beta-Ga2O3 (C2/m), Fe on Ga's site next to Zr on Ga's site, charge +1, spin 5/2, on the Ga site with 6 O at a mean 2.00 Å and the Ga site with 6 O at a mean 2.00 Å, about C1 symmetry, nucleus: Zr with 6 O at 2.01 to 2.17 Å, part of the defect, 3.13 Å from the atom with the most spin by HSE06 (remark: hardly checked against measurements for such a metal; the isotropic part is numerically unsure by about 3 MHz; the isotropic part lacks core polarization) -> isotropic hyperfine parameter a for zirconium-91 -1.23 MHz
baddeleyite-type hafnium oxide, complex of Nb replacing Hf and C replacing O, charge state -1, at the O site coordinated by 4 Hf at 2.14–2.25 Å by r2SCAN -> mean net Bader charge of 2 oxygen atoms located 2.3 Å from the center of the defect (algebraically lower of 2 site types there) -1.33 e, Bader charge of one O atom 2.3 Å from the defect center (higher value of the 2 types at that distance) -1.26 e, Bader charge on a single O atom at 2.6 Å from the defect centre -1.27 e, Bader charge on a single Hf atom at 2.6 Å from the defect centre 2.54 e, Bader charge on a single Hf atom at 2.7 Å from the defect centre 2.56 e, Bader charge on a single O atom at 2.8 Å from the defect centre -1.33 e
AlClI2* dissociating to AlClI* + I* on Al/Cu-terminated θ-CuAl2(101) by optB88-vdW//rev-vdW-DF2 (remark: the same calculation in rev-vdW-DF2 missed its lab check) -> activation energy (E_a) relative to the adsorbed reactant state 0.00 eV, E_TS − E(gas-phase reactant) -1.89 eV
the reaction Ti(CH3)Cl3* + AlCl3* → Ti(CH3)Cl2* + AlCl4* on Al-terminated Al3Ti(110) by rev-vdW-DF2 (remark: further bonds break past the saddle) -> d(Ti–Cl) at the transition state for the bond being cleaved 3.43 Å, r(Cl···Al) of the newly forming bond in the transition structure 2.36 Å, ν‡ (magnitude of the imaginary frequency, fixed slab) 62 cm⁻¹, net Bader charge of the adsorbate at the transition state -3.05 e, ΔE_ZPE‡ for the forward reaction -0.02 eV